crystal & space group & system & theory & remark & result & expt. \\
\hline
CoNi2 & P-3m1 & (0001) surface & DFT-r2SCAN & - & E_surf 1.97 J/m2 & - \\
monoclinic CrVF₇ & Cm & - & r2SCAN+U+rVV10 & the magnetic order is undecided & maximum atomic magnetic moment μ_max 2.37 Bohr magnetons; magnetisation μ0M 0.22 T; Fermi-level spin polarization magnitude 100 %; energy of the lowest non-ferromagnetic order relative to the ferromagnetic state -6 meV per magnetic atom & - \\
tetragonal ordered Ga₀.₈Al₀.₂As & I4̄m2 & - & DFT-HSE06 & - & calculated direct gap Eg^dir 1.60 eV & Ga0.8Al0.2As (alloy, F-43m): band gap 1.7 eV (film, host layers of quantum well solar cell) \\
orthorhombic AlAsO₄ & Cmmm & - & diffusion Monte Carlo on cohesion (with LDA's fixed nodes, against r2SCAN+rVV10) & - & change in cohesive energy on going from DFT to diffusion QMC -0.11 eV per atom & - \\
triclinic InTi₂RuO₅ & P1̄ & - & r2SCAN+U & - & atomic volume 12.1 Å^3/atom & - \\
La2RhSe & R-3m & - & DFT-r2SCAN & - & enthalpy of formation -1.46 eV per atom & - \\
triclinic NiCoIr₂O₆ & P1 & - & r2SCAN+U & - & maximum atomic magnetic moment μ_max 2.52 Bohr magnetons; magnetisation μ0M 0.00 T; energy of the lowest non-ferromagnetic order relative to the ferromagnetic state -3 meV per magnetic atom & - \\
triclinic Bi₄O₂(SO₄)S₃ & P1̄ & - & r2SCAN+rVV10 & - & calculated direct gap Eg^dir 1.78 eV & - \\
cubic Cu₂O & Fd3̄m & - & DFT-r2SCAN & - & magnetic moment per atom 0.00 μ_B/atom & - \\
monoclinic NaAuHfO₃ & Cm & - & DFT-r2SCAN & - & calculated direct gap Eg^dir 1.86 eV & - \\
triclinic InReS₃ & P1̄ & - & r2SCAN+rVV10 & - & theoretical density 6.06 g/cm3; energy above the convex hull of competing phases 152 meV atom⁻¹; E_coh 4.51 eV per atom & - \\
trigonal Y₂Si & P3̄1m & - & DFT-r2SCAN & the magnetic order is undecided & maximum atomic magnetic moment μ_max 0.26 Bohr magnetons; magnetisation μ0M 0.04 T; Fermi-level spin polarization magnitude 17 %; energy of the lowest non-ferromagnetic order relative to the ferromagnetic state 0.0 meV per magnetic atom & - \\
monoclinic Li₂SiO₃ & C2/m & (1 3 1) face & DFT-r2SCAN & - & E_surf 0.86 J/m2 & - \\
NbV2Ga & P42/mmc & - & DFT-r2SCAN & - & enthalpy of formation -0.20 eV per atom & - \\
rhombohedral Ta₂Mo₂C₃ & R3̄m & - & DFT-r2SCAN & - & atomic volume 11.8 Å^3/atom & - \\
orthorhombic CuGe₃ & Cmcm & - & DFT-r2SCAN & - & magnetic moment per atom 0.00 μ_B/atom & - \\
monoclinic Bi₄Se₅ & P2₁/m & - & r2SCAN+rVV10 & - & enthalpy of formation -0.40 eV per atom & - \\
tetragonal Be₂AlPN₄ & I4̄2m & - & G0W0 with the Bethe-Salpeter equation (from r2SCAN) & estimated for the indirect exciton, with the direct one at 5.54 eV & calculated Eg^opt (G0W0+BSE) 5.43 eV & - \\
cubic LiPd₆In₂B & Fm3̄m & - & DFT-r2SCAN & - & enthalpy of formation -0.25 eV per atom & - \\
orthorhombic Ir₃SbO₈ & Immm & - & DFT-r2SCAN & - & compression modulus 269 GPa & - \\
monoclinic Co₂O₂(TeO₃) & C2/c & - & r2SCAN+rVV10 & - & atomic volume 11.2 Å^3/atom & - \\
Si2CO2 & P21 & - & r2SCAN+rVV10 & - & atomic volume 11.7 Å^3/atom & - \\
SrLa2GeO6 & Pna21 & no spin & r2SCAN+U & - & atomic volume 16.0 Å^3/atom & - \\
monoclinic Au₂RuTe₃ & Pm & - & r2SCAN+rVV10 & - & enthalpy of formation -0.18 eV per atom & - \\